reaction SiH4* + Cl* → SiH3* + HCl* on Ni-terminated δ-Ni2Si(100) (axes b < a < c) precovered with 5.7 Cl per nm², slab area 1.05 × 10⁻¹⁴ cm² per cell
functional: rev-vdW-DF2
remark: not checked against measurements; an adsorbed state may be short-lived
reaction energy E_rxn, non-interacting separate adsorbates: 0.32 eV

monatomic chlorine adsorbed on the (100) facet of CoSi terminated by both Co and Si after uptake of 10.2 oxygen adatoms per square nanometer, slab area 1.17 × 10⁻¹⁴ cm² per cell
functional: optB88-vdW//rev-vdW-DF2
remark: the same calculation in rev-vdW-DF2 missed its lab check on clean surfaces; the surface itself rearranges; the layer rearranges into a lower form than its reference; may include a further rebuilding of the surface
binding energy to the surface (negative if bound): -3.31 eV
adsorption energy difference from the bare surface (positive if weaker): 0.10 eV

GaAl3P4 (No. 215), K_Al, alloy with ordered site occupancies
functional: DD-RSH-CAM
lowest stable charge state: -2 e

IrSi (iridium monosilicide) (No. 62), Co_Si
functional: optB86b-vdW on r2SCAN geometries
remark: not checked against measurements
defect formation energy of dissolved Co, chemical potentials fixed by bulk Co and bulk Si: 2.92 eV

monoclinic ZrO2 (P21/c), vanadium (V, which isn't a vacancy) on Zr's site, charge +2, spin 1/2, about C1 symmetry, nucleus: Zr with 7 O at 2.01 to 2.32 Å, 2.15 Å from the atom with the most spin
functional: HSE06
remark: a lower, rearranged state exists
atomic spin population (Voronoi partitioning): -0.013 electrons
spin-up minus spin-down s occupation in the atom's PAW sphere: -0.002 electrons
p contribution to the site's PAW-sphere spin magnetisation: -0.001 electrons
d-orbital spin population in the atom's PAW sphere: -0.010 electrons

wurtzite AlN (P63mc), Ge on Al's site next to interstitial H, charge -1, spin 1/2, about Cs symmetry, nucleus: N with 3 Al at 1.85 to 1.87 Å and 1 Ge at 2.10 Å, 2.1 Å from the atom with the most spin
functional: DD-PBE0 on HSE06 geometries
remark: this charge is never the stable one
¹⁴N Fermi contact hyperfine constant: 59.9 MHz
axial part b of the ¹⁴N hyperfine interaction (A∥ = a_iso + 2b): 6.32 MHz
¹⁴N quadrupole coupling constant e²qQ/h: 1.07 MHz
atomic spin population (Voronoi partitioning): 0.138 electrons

a-Si3N4 surface at coverages of 4.3 nm⁻² for NH2 and 4.3 nm⁻² for NH, etch step (*N)SiF3 + HF(g) → *NH + SiF4(g) (HF breaking the last Si-N back bond, with a neighbouring group of the surface as the proton's relay; once the site has reacted with 2 HF; the site also has a dative bond to *NH2), reacting Si initially bonded to three F (1.61, 1.61, 1.63 Å) and two N (1.73, 2.15 Å), breaking the 1.73 Å bond, cell area 1.16 nm²
functional: HSE06-D3(BJ)//r2SCAN+rVV10
remark: r2SCAN+rVV10 missed its lab check on barriers; a barrierless path may exist; a lower path may exist; its edge-sharing tetrahedra may be unusually reactive; one patch of a glass that a learned potential made; one site of one small amorphous model; the saddle covers only part of the step; the surface is metastable, as it has a lower form
E(TS) − E(adsorbed reactants): 2.50 eV
transition state energy E_TS referenced to the free reactants: 1.66 eV
E_a,rev (from an intermediate): 2.81 eV

wurtzite gallium nitride, Ta_i, μ_tot(q = +4) = 1 μB, μ_tot(q = +3) = 0 μB, q = +4 in a metastable atomic configuration
functional: r2SCAN
remark: the same atoms are lower as another defect; an unsure charge correction; from an extrapolated curve; such barriers missed their lab check, and real ones can be far lower
classical e⁻ capture barrier (CCD curve crossing, q_initial = +4): 0.83 eV

(110)-oriented silicon in which every top surface atom carries one H atom, etch step (*Si)(*SiH)2SiH + H2O(g) + H2O(g) → (*SiH)2SiH(OH) + *SiH + H2O(g) (H2O breaking the Si-Si back bond, with a second H2O as the proton's relay), simulation box with 1.25 nm² in-plane area
functional: rev-vdW-DF2//r2SCAN+rVV10
remark: r2SCAN+rVV10 missed its lab check on barriers; a higher saddle may lie on the way; a lower path may exist; the saddle covers only a later part of the step; the saddle covers only part of the step
energy barrier for the back reaction from the adsorbed product complex: 1.70 eV

unbroken Zn-O bond near the interface between amorphous Al2O3 and ZnO(11-20), 0.1 Å into the ZnO from interface 1, total charge 0, reaction: Zn-O + H2 → Zn-H + H-O
functional: HISS
remark: one path at one site in one model; the reactants have a lower arrangement; not checked against measurements
ΔE‡ (forward): 0.16 eV
reaction energy: -0.22 eV

anatase TiO2 with 1 Dy for Ti and 1 F for O in 8 formula units, lowest arrangement found, stress-free, space group Cm, the ideal anatase cell's axes a ≤ b
functional: r2SCAN+rVV10
remark: this method missed its lab check; the anatase cell is probably only metastable; the cell is polar, so this may be a frozen ferroelectric's response
soft-mode dielectric strength normalised to the sum over all polar phonons (E ∥ c): 0.20

RhAl (rhodium aluminide) (No. 221), Sc impurity, Δμ_i ≤ 0 and vacancy E_f ≥ 0 as the only bounds on the rich limits, no limits from other compounds
functional: PBEsol on r2SCAN geometries
remark: the same calculation in r2SCAN missed its lab check; may not be converged with the cell's size; this route is in doubt
equilibrium activation energy for diffusion by the Rh vacancy mechanism, relative to its most stable site (Rh-rich limit): 9.89 eV
equilibrium E_a for Rh-vacancy-assisted diffusion from the ground-state site, Al-rich: 4.09 eV

intermediate in the aqueous cleavage of the Si-O bond of Si(OH)3-OC(O)CH3 (a cluster model of deposited SiO2) by H3PO4, 3 further explicit waters, etchant at 1 mol/L, associative path; at this point: adduct
functional: B3LYP-D4/C-PCM
Si-O bond distance (bond to the leaving group): 1.869 angstrom

rock-salt magnesium oxide, Cr_Mg, charge 0, spin 2, about D4h symmetry, nucleus: Mg with 6 O at 2.05 to 2.11 Å, 4.23 Å from the atom with the most spin, mean of 4 alike
functional: HSE06
remark: the isotropic part lacks core polarization
²⁵Mg isotropic hyperfine coupling constant: -0.48 MHz
²⁵Mg axial hyperfine parameter b (A∥ = a + 2b): -0.08 MHz

ferroelectric lithium tantalate (No. 161), Ni_Ta
functional: HSE06
remark: a charge may not be stable; this method missed its lab check on levels
ZPL of the conduction-band-to-defect transition (initial charge state -2): 3.52 eV
reorganization energy for electron capture by the q = -2 defect: 1.25 eV
mean energy of the phonons coupled to electron capture by a center of charge -2: 86 meV
lower bound to the Huang-Rhys S factor for electron capture at a centre in charge state -2: 14.5
classical ΔE_b for nonradiative electron capture at charge -2: 1.03 eV
emission peak energy for radiative electron capture in charge state -2: 2.27 eV

HfZrO4 (HZO) (No. 7), nearest-neighbor La_Zr–Vac_O pair, O site, CN = 1 Hf + 2 Zr, ⟨d⟩ = 2.11 Å, M = 1 μB (q = 0) and 0 μB (q = -1)
functional: HSE06
remark: the host also self-traps holes; such energies were too low in their lab check
vertical transition energy for radiative hole capture, initial charge state -1: 3.71 eV
E_opt (vertical), hole photoionization to the valence band from charge 0: 5.36 eV